{"compound": "bare α-Al2O3(0001)", "system": "Ta atom (bonded to 5 N) of intact adsorbed Ta(NMe2)5, coverage 0.73 per nm²", "method": "PBEsol ΔSCF on r²SCAN+rVV10 geometries", "remark": "not checked against measurements; partly dissociated, with a bond stretched by over 18%; at best metastable, as a reacted form is lower; less sure for a transition metal in a compound", "Ta 4f7/2 XPS shift relative to Ta bonded to 5 N in pentakis(dimethylamido)tantalum vapor [eV]": 1.35}
{"compound": "4H-SiC", "space_group": "P63mc", "system": "Be on Si's site next to Mg on Si's site, in its lowest form at each charge", "method": "HSEsol", "remark": "the spin is unsure; not checked against measurements", "min eig(Pij), elastic dipole tensor, q = -1, EF − E_VBM = 0 (positive for expansion) [eV]": -6.2, "elastic dipole tensor, middle principal component, q = -1, EF at VBM, positive if the defect expands the lattice [eV]": 9.8, "most positive principal value of the elastic dipole tensor for charge state -1, Fermi level pinned at the VBM (positive for an expansive defect) [eV]": 19.0}
{"compound": "N2H4* → NH2NH* + H* on Ir(211) at a MeCp precoverage of 1.6 nm⁻²", "system": "1.82 nm² of surface per periodic cell", "method": "harmonic transition-state theory on RPBE//rev-vdW-DF2", "remark": "any barrier to entering the layer is left out", "log10 of the reactive sticking coefficient at 300 °C, neglecting site blocking by the layer": -2.3}
{"compound": "monoclinic ZrO2", "space_group": "P21/c", "system": "Os on Zr's site, charge -3, spin 1/2, about C1 symmetry, nucleus: Os with 4 O at 1.97 to 2.09 Å and 1 Zr at 2.64 Å, part of the defect and with the most spin", "method": "PBEsol on HSE06 geometries", "remark": "transition-metal guests' couplings missed their lab check; this charge is never the stable one; the orbital term is left out, and may be large; the isotropic part lacks core polarization", "axial part b of the ¹⁸⁹Os hyperfine interaction (A∥ = a_iso + 2b) [MHz]": -77.4}
{"compound": "gas-phase protonolysis RuOF4 + (CH3)3CNH2 → RuO((CH3)3CNH)F3 + HF", "method": "ωB97X-D3(BJ)", "entropy change of the reaction at 298 K and 1 bar [J/(mol K)]": -25.5, "vibrational zero-point term in ΔrH [kJ mol⁻¹]": -6.4}
{"compound": "sinoite (disilicon dinitride oxide)", "system": "Mo-on-Si substitution (Mo_Si)", "method": "DFT-HSE06", "remark": "less sure for a partly filled d or f shell; the host's gap may be too narrow", "(4-/2-) charge transition level above the VBM [eV]": 5.73, "(4-/2-) charge transition level below the CBM [eV]": 0.87}
{"compound": "amorphous oxide of Ga and Zn in the atomic ratio 2:1", "system": "Ga atom (bonded to 4 O; to 5 O without the defect; 3.47 Å from the defect) at interstitial H (charge +1; as a hydroxyl; nearest metals Zn at 2.4 Å, Zn at 2.5 Å, Ga at 2.6 Å, Zn at 2.7 Å and Ga at 3.0 Å)", "method": "HSE06 on r²SCAN geometries", "remark": "such values missed their lab check; a learned potential made the glass; includes a lasting rearrangement of the glass", "⁷¹Ga C_Q [MHz]": -8.4}
{"compound": "amorphous In-Ga oxide (In:Ga = 1:5)", "system": "H atom (neighbours Ga at 1.67 Å (which has 3 O), Ga at 1.76 Å (3 O); nearest O at 2.59 and 2.71 Å) at an O vacancy holding one H (charge +1; as H on metal; the missing O was bonded to 1 In and 2 Ga; nearest metals Ga at 1.6 Å, Ga at 2.0 Å, In at 2.5 Å, Ga at 3.3 Å and Ga at 3.6 Å)", "method": "DFT-r2SCAN", "remark": "such values missed their lab check, which had only other elements; a learned potential made the glass", "²H quadrupole coupling constant C_Q [MHz]": 0.074, "electric field gradient asymmetry parameter": 0.25}
{"compound": "complex of one oxygen vacancy and 2 fluorine atoms near the interface of Si4O5N2 on Si(001)", "system": "in the amorphous Si4O5N2, 4.7 Å away from interface 1", "method": "HISS", "remark": "one site in one model; its depth differs with its charge; not checked against measurements", "−ΔE for the capture of 2 free F atoms, with q = 0 before and after capture [eV]": 13.02, "binding energy vs. 2 free F atoms (bound if > 0), Fermi energy at the conduction-band minimum of Si [eV]": 13.02}
{"compound": "the aqueous conversion of [Cd(CH2N5)(OH)(H2O)4] (distorted octahedral, singlet, ligand bound by 1 ring N) to [Cd(CH2N5)(OH)(H2O)3] (trigonal bipyramidal, singlet, ligand bound by 1 ring N)", "system": "balanced by liquid water; ligand, in any protonation state: 5-aminotetrazolate", "method": "r²SCAN-D4/SMD//B3LYP-D4 with no outer waters", "remark": "not checked against measurements", "standard ΔG at 25 °C [kJ mol⁻¹]": 2.4}
{"compound": "gaseous SbEtCl2", "system": "name: dichloro(ethyl)antimony", "method": "G0W0@ωB97X-D3(BJ)//ωB97X-D3(BJ)", "negative of the energy of occupied level 1 relative to vacuum, counted from the highest, degenerate levels grouped [eV]": 9.6}
{"compound": "reaction Co(EtCp)* + O* → Co(cyclo[C(CHCH3)CHCHCHCH])* + OH* on Co(0001)", "method": "harmonic transition-state theory on r²SCAN+rVV10//rev-vdW-DF2", "remark": "the same calculation in rev-vdW-DF2 missed its lab check on barriers; an adsorbate's ring lies on the surface, and has nearly left its metal", "log10(k_rev/s⁻¹) at 300 °C, per site at unit coverages": 8.4}
{"compound": "the gas-phase dissociation LaH(OEt)2⁻ → LaH(OEt)⁻ + OEt", "method": "ωB97M-V//ωB97X-D3(BJ)", "remark": "not checked against measurements; a structure keeps a stray imaginary mode", "D(0 K) [eV]": 4.57}
{"compound": "an adlayer of CH3O on Al-terminated Ni2Al3(10-11)", "system": "1.21 nm² cell", "method": "optB88-vdW//rev-vdW-DF2", "remark": "not checked against measurements; the surface itself rearranges", "adsorbate formation energy, averaged over all adsorbates at 8.3/nm², with respect to CH4(g), H2O(g) and H2(g) [eV]": -0.58, "adsorbate formation energy, averaged over all adsorbates at 9.1/nm², with respect to CH4(g), H2O(g) and H2(g) [eV]": -0.52, "adsorbate formation energy, averaged over all adsorbates at 10.8/nm², with respect to CH4(g), H2O(g) and H2(g) [eV]": -0.32}
{"compound": "bare RuAl(110)", "system": "C atom (in C14H17Ru; bonded to 2 C and Ru, and to Ru of the surface) of reacted Ru(EtCp)2 (split into C14H17Ru (on Al and Ru) and H (on Ru)), coverage 1.00 per nm²", "method": "PBEsol ΔSCF on r²SCAN+rVV10 geometries", "remark": "not checked against measurements; other products may be lower", "core-level C 1s binding-energy shift (relative to C bonded to H, 2 C and Ru in gaseous Ru(EtCp)2, the higher in binding energy of 2 such, after adding the adsorbate-free surface's work function) [eV]": -0.66}
{"compound": "an SnS-type monolayer of SnSiSeTe (Si and Se above, Sn and Te below)", "system": "uniform polarization reversal at fixed lattice, s is the path length over all atoms", "method": "r²SCAN+rVV10", "remark": "not checked against measurements; the gap closes away from the polar form, so it's sensitive to the k-mesh", "relative energy at path length s = 0.26 Å (initial state taken as zero) [meV per 4-atom cell]": 85.2, "relative energy at path length s = 0.49 Å (initial state taken as zero) [meV per 4-atom cell]": 275.8, "relative energy at path length s = 0.72 Å (initial state taken as zero) [meV per 4-atom cell]": 433.4, "relative energy at path length s = 0.99 Å (initial state taken as zero) [meV per 4-atom cell]": 571.4, "relative energy at path length s = 1.26 Å (initial state taken as zero) [meV per 4-atom cell]": 706.4, "relative energy at path length s = 1.55 Å (initial state taken as zero) [meV per 4-atom cell]": 531.1}